Calculated properties

C₁₇H₁₉Co (P2₁) by r2SCAN+rVV10 -> atomic volume 8.7 Å³/atom
VMn₂Zn (P4/mmm) by r2SCAN meta-GGA -> density of electronic states at ε_F 0.60 per eV per atom
Li₈SbS₆ (R-3) by r2SCAN meta-GGA -> theoretical band gap E_g 0.18 eV
BaPd₂Ga₂Al (Cmcm) by r2SCAN meta-GGA -> G 38.6 GPa, modulus of elasticity 101 GPa, Poisson's ratio σ 0.31, theoretical density 7.14 g/cm^3, K 87.1 GPa, elastic anisotropy (universal index) 0.29